{"compound": "SnMoS4", "system": "sheet, +1.6% biaxial strain in its plane", "method": "optPBE-vdW", "CBM depth below vacuum [eV]": 6.0}
{"compound": "Ge3TeSeS4", "system": "sheet", "method": "rSCAN", "remark": "doubtful", "CBM depth below vacuum [eV]": 5.6}
{"compound": "ZrSnS2Se2", "system": "sheet, +0.5% biaxial strain in its plane", "method": "r2SCAN+rVV10", "remark": "doubtful", "CBM depth below vacuum [eV]": 6.3}
{"compound": "GeO", "system": "sheet", "method": "DFT-r2SCAN", "CBM depth below vacuum [eV]": 3.3}
{"compound": "BiGeSbTe₄", "system": "2D form", "method": "optB88-vdW", "CBM depth below vacuum [eV]": 4.3}
{"compound": "BiGeScTe₄", "system": "2D form, both in-plane lattice constants changed by +1%", "method": "DFT (LDA)", "remark": "doubtful", "CBM depth below vacuum [eV]": 5.2}
{"compound": "CuCl2", "system": "sheet, +2.4% uniaxial strain in its plane, at right angles to a shortest lattice vector, other dimensions held", "method": "DFT-PBEsol", "CBM depth below vacuum [eV]": 6.3}